DFT results

Compound & Theory & Remark & Atomic charge of O by Bader partitioning, total charge -1 [e] & Nearest-neighbor distance of the O atom (to Mo) in the -2 charge state [Å] & Atomic charge of O by Bader partitioning, total charge -2 [e] \\
\hline
vacancy of Mo beside O on Se's site in free-standing monolayer 2H-MoSe2 & HSE & such sites, shapes and spins missed their lab check & -1.01 & 1.92 & -1.00 \\